RPBE ΔSCF on r2SCAN+rVV10 geometries gives an N atom (bonded to 2 C and Hf; N-C 1.36 to 1.46 Å, N-Hf 2.18 Å; one of 2 alike) of intact adsorbed HfCp(NMe2)3 on (2×2)-O_fcc/Ir(111) at θ_O = 0.25 (coverage 0.98 per nm²) (remark: its lab check passed, but had no case like this) a N 1s core-level binding energy relative to EF (calibrated against one experimental peak) of 397.45 eV.
r2SCAN predicts that a C dangling bond (backed by three Si, a C adatom over a second-layer C) near the interface of nitrided SiO2 on the polar faces of 4H-SiC (0.5 Å into the amorphous SiO2 from interface 1, the Si face, (0001), of 4H-SiC against nitrided SiO2, total charge +1, reaction: C-H + H in a bond of the channel → bare C + H2) (remark: one path at one site in one model; the bonds that change differ from those named; an end point may not be fully relaxed; the path dips below its end; the same calculation in HSE06 missed its lab check) has an energy of the final state relative to the neutral dangling bond alone, H2 in the gas and a hole at the valence edge of 4H-SiC of -1.94 eV.
r2SCAN predicts that iridium replacing gallium in wurtzite gallium nitride (#186) has a distance between Ir and its nearest neighbor N in the -1 charge state of 2.09 Å and a distance of the Ir atom from the lattice site, charge -1 of 0.15 Å.
scalar-relativistic r2SCAN predicts that a free pair of neutral carbon and neon atoms (lowest electronic state found, positive if the Ne end is positive) has a dipole at 2.2 Å internuclear separation of 0.47 D and a dipole at 2.4 Å internuclear separation of 0.28 D.
LDA on r2SCAN+rVV10 geometries gives a freestanding HfO2 membrane with (111) faces and 5 cation layers, derived from the monoclinic P21/c polymorph (in-plane lattice relaxed, with areas as cut, bare) (remark: not checked against measurements) a surface energy γ (mean of both faces) of 1.54 J m⁻², an energy above the bulk monoclinic (P21/c) polymorph of 467.7 meV per cation and a magnitude of the vacuum-level step across the film of 0.00 eV.
PBEsol predicts that a cluster of 5 Mo atoms on the clean β-Si3N4(0001) surface (lowest form found, unreacted with the surface) (remark: the same calculation in r2SCAN+rVV10 missed its lab check; an atom lies within the surface; the surface is metastable, as it has a lower form) has an Eb/n relative to isolated adatoms (positive = attractive) of -0.04 eV, an energy to remove one atom from the cluster as an isolated adatom of -0.90 eV, an energy per atom above the bulk-metal reference of 1.14 eV, an Eb/n relative to isolated gas-phase atoms (positive = bound) of 5.98 eV and a ΔE of fission into supported clusters of size 3 and 2 of -1.79 eV.
r2SCAN gives an O atom (bonded to 1 In, 1 Ga and 2 Zn; 3.18 Å from the defect) at an O vacancy holding one H (charge +1; as H on metal; the missing O was bonded to 3 In and 1 Ga; nearest metals Ga at 1.8 Å, In at 2.2 Å, In at 2.3 Å, In at 2.3 Å and In at 3.4 Å) in amorphous In-Ga-Zn oxide (In:Ga:Zn = 5:1:3) (remark: such values missed their lab check; a learned potential made the glass) an oxygen-17 quadrupolar coupling C_Q of 3.16 MHz and a η (EFG) of 0.05.
DD-PBE0 on HSE06 geometries gives a vacancy of Sr in tetragonal SrTiO3 (I4/mcm) (charge -1, spin 1/2, about C1 symmetry, nucleus: Ti with 6 O at 1.85 to 2.08 Å, 2.08 Å from the atom with the most spin, mean of 2 alike) (remark: this charge is never the stable one; some of the distortion may be the host's own) a ⁴⁷Ti Fermi contact term a_iso of 2.93 MHz, a ⁴⁷Ti anisotropic hyperfine coupling b (A∥ = a + 2b) of -0.15 MHz, a ⁴⁷Ti quadrupolar coupling constant of 9.21 MHz and a Voronoi spin population of the atom of -0.024 electrons.
transition-state theory on ωB97M-V//r2SCAN+rVV10 gives (ethylcyclopentadienyl)(pyrrolyl)ruthenium adsorbed on a full inhibitor layer of acetic acid (bound by AcOH + OH* → C2H3O2* + H2O; 3.4 per nm²), less one molecule per cell, on amorphous SiO2 with 4.1 OH per nm² (1.45 nm² cell, gas at 10 Pa) (remark: not checked against measurements; one patch of a glass that a learned potential made; the slab has a lower form; with estimated vibrations) a log10 of the equilibrium fractional coverage of the molecular (non-dissociated) precursor state at 250 °C, ignoring its reactions of -4.8.
r2SCAN with spin–orbit coupling gives Ru2B3 (P63/mmc) (remark: not checked against measurements) a ρλ along the a axis at constant λ of 13.2 ×10⁻¹⁶ Ω m², a (ρ₀λ)_c, constant mean free path of 19.8 ×10⁻¹⁶ Ω m² and a direction-averaged ρ₀λ product (constant mean free path approximation) of 14.8 ×10⁻¹⁶ Ω m².
RPBE gives Cu on Co's site at the basal ⟨a⟩ edge dislocation in Co (P63/mmc) (Burgers vector 1/3⟨11-20⟩, line along ⟨1-100⟩, glide plane (0001), one defect per 8.7 Å of line) a nearest-neighbor distance of Cu in the bulk of 2.52 Å, a Löwdin charge of Cu in the bulk of 0.40 e and a m_Hirshfeld(Cu) in the bulk of 0.11 Bohr magnetons.
RPBE ΔSCF on r2SCAN+rVV10 geometries gives a C atom (bonded to 2 F and C) of intact adsorbed hexafluorobutadiene on bare, unpassivated (001) surface of the C54 polymorph of TiSi2 (coverage 0.64 per nm²) (remark: not checked against measurements; the thin slab distorts; the surface is metastable, as it has a lower form; at best metastable, as a reacted form is lower) a binding-energy shift ΔEB of the C 1s level from that of C bound to 2 F and one C in gaseous C4F6 after addition of the adsorbate-free surface's work function φ of -3.18 eV.
ωB97M-V//ωB97X-D3(BJ) predicts that the gas-phase dissociation RuCpMe⁻ → RuMe + Cp⁻ (remark: not checked against measurements; unsure, as CCSD(T) disagrees; a ground state's spin is unsure) has an energy change on dissociation at 0 K of 2.46 eV.
rev-vdW-DF2 predicts that SiH3OC(CF3)(CHC(CF3)(O)) on Cu(111) (remark: this method missed its lab check) has an energy of adsorption (negative = exothermic) of -0.78 eV and an E_form relative to H2O, CH4, SiH4, HF and H2 gases of 8.74 eV.
PBEsol gives polar orthorhombic (Pca21) Hf0.5Zr0.5O2 ((111) film at -3% biaxial strain, one quasi-random Hf16Zr16O64 cell, uniform polarization reversal with oxygen crossing the cation planes, through Pbcm) (remark: the same calculation in r2SCAN+rVV10 missed its lab check; real films switch at far lower fields) a forward intrinsic coercive field (maximum-slope estimate from the switching path) of 17.6 MV/cm and a homogeneous-switching coercive field from the path's steepest slope, backward of 16.0 MV/cm.
r2SCAN+rVV10 with HSE06 band edges gives a cobalt interstitial defect in alpha-tin monoxide (remark: a lower state may be missing; a further charge may be stable; this method missed its lab check) a maximum stable charge state of 1 e and a minimum stable charge state of 0.00 e.
optB88-vdW//r2SCAN+rVV10 gives the reaction Ru(tmm)(CO)3 → Ru(tmm)(CO)2* + CO* (Ru(tmm)(CO)3 = tricarbonyl(trimethylenemethane)ruthenium) at a full inhibitor layer of bis(dimethylamino)dimethylsilane (bound by SiMe2(NMe2)2 → SiC6H17N2* + ½ H2; 2.0 per nm²), less one molecule per cell, on clean molybdenum (110) surface (1.54 nm² cell) (remark: not checked against measurements; an unconfirmed saddle; the inhibitors move aside, over an unknown barrier) a ΔETS (vs. separated reactants) of -4.34 eV, an activation energy Ea referenced to the adsorbed state of 0.31 eV and a transition-state energy difference between the inhibited and uninhibited surfaces (inhibited − uninhibited, each at its best site) of 0.16 eV.
LAK ΔSCF on r2SCAN geometries gives an O atom (neighbours Ga at 1.80 Å (which has 4 O), Zn at 1.89 Å (4 O), Zn at 1.93 Å (4 O); 3.23 Å from the defect) at interstitial H (charge -1; as H on metal; nearest metals Ga at 1.6 Å, Ga at 2.1 Å, Ga at 2.9 Å, Zn at 3.1 Å and Zn at 3.2 Å) in amorphous gallium zinc oxide with an atomic Ga:Zn ratio of 2:1 (remark: not checked against measurements; a learned potential made the glass; usually not the lowest form at this charge; includes a lasting rearrangement of the glass; without the cell's charged background, about 0.2 eV higher per unit of positive charge) an O 1s BE shift vs. mean O BE of the defect-free film of -0.87 eV.
ωB97M-V//ωB97X-D3(BJ) gives Br atom loss from gaseous AlBr2 to form AlBr (remark: not checked against measurements) a bond dissociation energy (BDE) at 0 K of 2.13 eV.
harmonic transition-state theory on RPBE//rev-vdW-DF2 predicts that the CCHCHCCCHO + O → CCHCHCCCO + OH reaction with all species adsorbed on Rh(211) has a common logarithm of the rate constant of the forward reaction in s⁻¹ per site, at 200 °C and unit coverages of -1.0, a common logarithm of the rate constant of the forward reaction in s⁻¹ per site, at 300 °C and unit coverages of 1.5, a common logarithm of the rate constant of the forward reaction in s⁻¹ per site, at 400 °C and unit coverages of 3.2 and a 300 °C reverse rate constant per site at unit coverages, log10(k/s⁻¹) of 1.2.
r2SCAN+rVV10 gives an N atom (in C2H6N; bonded to 2 C, and to Si of the surface) of reacted Sn(NMe2)4 (split into C6H19N3Sn (with H from the slab, on Si) and C2H6N (on Si)) on Si(100)-(2×1), with one OH and one H on each dimer, and every OH on the same side of the row (coverage 0.85 per nm²) (remark: other products may be lower) a bond distance R(N–C) of 1.46 Å, a nitrogen–silicon bond distance to the surface of 1.75 Å and a height relative to the topmost heavy atom of the surface before adsorption of 0.2 Å.
r2SCAN+rVV10//rev-vdW-DF2 predicts that the ligand dissociation step Al(N(CH3)2)(CH3)2_ads → Al(CH3)2_ads + N(CH3)2_ads on the Al-terminated Al3Ti(110) slab (remark: this method puts whole depositions too far uphill) has a ΔE_rxn (species adsorbed separately) of 0.13 eV.
r2SCAN+rVV10 predicts that the reaction H2O(g) → O(surface) + H2(g) on bare RuAl(110) following oxygen adsorption, 16.0 × 10¹⁴ cm⁻² O added (1.00 nm² cell) (remark: this method missed its lab check; a rebuilt layer, which a real surface needn't reach; r2SCAN+rVV10's magnetism here may be an artefact) has a coverage-averaged reaction energy, 0 → this coverage of -1.51 eV.
r2SCAN + T-matrix and Boltzmann transport gives cobalt replacing boron in c-boron phosphide (charge +1, 1 unpaired electron, no free-carrier scattering) (remark: this method missed its lab check on dopants that give free carriers; leaves out scattering by the defect's spin or reorientation; rough, as it's largely extrapolated to long waves; rough, as its spin state depends on the k-points) a κ_lat(300 K) at a defect concentration of 1×10²¹ cm⁻³ of 27.2 W/m-K.